{"compound": "NaPbF₃", "space_group": "P6₃", "method": "HSE06+D3", "V/N [A^3/atom]": 16.3}